DFT results

crystal, system, method, remark, "base-10 logarithm of the equilibrium fractional coverage of the intact adsorbate at 250 °C, without reactions"
bare W(110) surface, "bis(acetylacetonato)dioxomolybdenum adsorbed on a full inhibitor layer of butanethiol (bound by BuSH → C4H9S* + ½ H2; 6.1 per nm²), less one molecule per cell,, 10 Pa gas pressure, 1.48 nm² cell", transition-state theory on r2SCAN+rVV10, not checked against measurements; the reference layer relaxed to a lower form; with estimated vibrations, -6.6
amorphous SiO2 with 4.1 OH per nm², "HfCl4 adsorbed on a full inhibitor layer of octylphosphonic acid (bound by OctPO3H2 + OH* → PC8H18O3* + H2O; 4.1 per nm²), 1.45 nm² cell, gas at 10 Pa", transition-state theory on ωB97M-V//r2SCAN+rVV10, not checked against measurements; one patch of a glass that a learned potential made; the slab has a lower form; with estimated vibrations, -8.2